Computed values

Compound, Symmetry, Case, Theory, Total energy with respect to the Cmc21 configuration with 56% unlike-atom pairs [meV/atom]
MgZn2O3, Cmc2_1, Cmc21 order with 44% unlike pairs, rigid-ion Morse (force field), 0.209